{"compound": "Zn5S4Te", "space_group": "#160", "method": "PBEsol+U", "calculated smallest valence-to-conduction band gap at the same k-point [eV]": 0.301}
{"compound": "SiGe", "space_group": "#51", "method": "HSE06 hybrid DFT", "calculated smallest valence-to-conduction band gap at the same k-point [eV]": 1.195}
{"compound": "Sr2Ca4TeSe5", "space_group": "#5", "system": "+2.25% shear strain between [100] and [010]", "method": "DD-r2SCANH", "calculated smallest valence-to-conduction band gap at the same k-point [eV]": 4.029}
{"compound": "Li2PbSe3", "space_group": "Imm2", "method": "B3LYP", "calculated smallest valence-to-conduction band gap at the same k-point [eV]": 1.625, "isotropic shear modulus μ (Hill approximation) [GPa]": 12.01, "Hill Young's modulus EH [GPa]": 30.93, "ν_VRH": 0.288, "speed of sound (longitudinal, polycrystalline) [km s⁻¹]": 2.973, "S-wave velocity of the polycrystalline material [km s⁻¹]": 1.622}
{"compound": "SnSiO4", "space_group": "#65", "system": "+3% biaxial strain in the (010) plane", "method": "HSE06 hybrid DFT", "calculated smallest valence-to-conduction band gap at the same k-point [eV]": 3.303}
{"compound": "Ga4NPAs2", "space_group": "#115", "method": "HSE06 hybrid DFT", "calculated smallest valence-to-conduction band gap at the same k-point [eV]": 0.814}
{"compound": "SrCaZrPbO6", "space_group": "R3", "system": "+1.6% uniaxial strain along [1-100]", "method": "GW (G0W0@PBEsol)", "calculated smallest valence-to-conduction band gap at the same k-point [eV]": 3.642}
{"compound": "AcGaF6", "space_group": "#166", "system": "at 8 GPa", "method": "TASK", "calculated smallest valence-to-conduction band gap at the same k-point [eV]": 9.535}
{"compound": "MgCdZn2O4", "space_group": "#121", "method": "HSE06 hybrid DFT", "calculated smallest valence-to-conduction band gap at the same k-point [eV]": 2.474}
{"compound": "HfSn2Se6", "space_group": "#148", "system": "at 2 GPa", "method": "r2SCAN+D3(BJ)-ATM", "calculated smallest valence-to-conduction band gap at the same k-point [eV]": 0.706}
{"compound": "MgHg3S4", "space_group": "#121", "method": "DFT-LDA", "calculated smallest valence-to-conduction band gap at the same k-point [eV]": 0.205}
{"compound": "Mg3Hg2Se3Te2", "space_group": "#8", "method": "GW (G0W0@PBEsol)", "calculated smallest valence-to-conduction band gap at the same k-point [eV]": 1.130}
{"compound": "aluminum phosphate", "space_group": "#63", "method": "SOGGA11", "calculated smallest valence-to-conduction band gap at the same k-point [eV]": 5.711}
{"compound": "Cd2Pb2SSe3", "space_group": "#156", "method": "rMS-RPBEl", "calculated smallest valence-to-conduction band gap at the same k-point [eV]": 1.726}
{"compound": "aluminum tantalate", "space_group": "#65", "method": "HSE06 hybrid DFT", "calculated smallest valence-to-conduction band gap at the same k-point [eV]": 3.406}
{"compound": "SrO4Br2", "space_group": "#68", "method": "N12-SX", "calculated smallest valence-to-conduction band gap at the same k-point [eV]": 3.792}
{"compound": "cesium lead bromide", "space_group": "#167", "system": "-1.5% biaxial strain in the (0001) plane", "method": "ωB97X", "calculated smallest valence-to-conduction band gap at the same k-point [eV]": 6.670, "E_strain [meV per atom]": 1.831, "average in-plane normal stress (+ tensile, − compressive) [GPa]": -0.469}
{"compound": "SnGeSi", "space_group": "P-3m1", "method": "HSE06 hybrid DFT", "remark": "doubtful", "calculated smallest valence-to-conduction band gap at the same k-point [eV]": 0.209}
{"compound": "LiNbO3-type lithium tantalate", "system": "-1.5% uniaxial strain along [0001]", "method": "HSE06 hybrid DFT", "calculated smallest valence-to-conduction band gap at the same k-point [eV]": 4.954, "experimental value": "unstrained LiTaO3 (R3c): smallest direct gap 4.9 eV (298 K)"}
{"compound": "MgHfF6", "space_group": "Fm-3m", "method": "PBEsol0+SOC", "calculated smallest valence-to-conduction band gap at the same k-point [eV]": 10.50}
{"compound": "Li2SnS3", "space_group": "Imm2", "method": "DFT (PBEsol)", "calculated smallest valence-to-conduction band gap at the same k-point [eV]": 1.615, "experimental value": "Li2SnS3 (monoclinic, C2/c): band gap 2.38 eV"}
{"compound": "Pb7Se5Te2", "space_group": "R-3m", "method": "r2SCAN0+SOC", "calculated smallest valence-to-conduction band gap at the same k-point [eV]": 0.750}
{"compound": "La6MoO12", "space_group": "#148", "system": "+1.5% biaxial strain in the (10-10) plane, other dimensions held", "method": "TM", "calculated smallest valence-to-conduction band gap at the same k-point [eV]": 2.596}
{"compound": "MgPb2Br5Cl", "space_group": "#8", "method": "HSE06 hybrid DFT", "calculated smallest valence-to-conduction band gap at the same k-point [eV]": 4.279}
{"compound": "B2AsBi", "space_group": "#115", "system": "on the lattice of B2AsSb", "method": "HSE06 hybrid DFT", "calculated smallest valence-to-conduction band gap at the same k-point [eV]": 1.310}
{"compound": "ZnHgS2", "space_group": "Pmn21", "system": "+1.5% biaxial strain in the (001) plane", "method": "M06-2X", "calculated smallest valence-to-conduction band gap at the same k-point [eV]": 3.913}
{"compound": "BaCdOSe", "space_group": "#186", "system": "-0.75% biaxial strain in the (0001) plane", "method": "DD-PBE0", "calculated smallest valence-to-conduction band gap at the same k-point [eV]": 2.965}
{"compound": "Ba3HfZr2O9", "space_group": "#164", "method": "HSE06 hybrid DFT", "calculated smallest valence-to-conduction band gap at the same k-point [eV]": 5.084}
{"compound": "AuNCO", "space_group": "#63", "method": "PBEsol+D3(BJ)", "calculated smallest valence-to-conduction band gap at the same k-point [eV]": 1.479}
{"compound": "cobalt sulfarsenide", "space_group": "#198", "method": "rev-vdW-DF2", "calculated smallest valence-to-conduction band gap at the same k-point [eV]": 1.193}
{"compound": "ScNaSSe", "space_group": "#160", "method": "HSE06 hybrid DFT", "calculated smallest valence-to-conduction band gap at the same k-point [eV]": 3.236}
{"compound": "ScAlN2", "space_group": "P4/mmm", "system": "+2.4% biaxial strain in the (001) plane", "method": "MGGAC", "calculated smallest valence-to-conduction band gap at the same k-point [eV]": 1.439}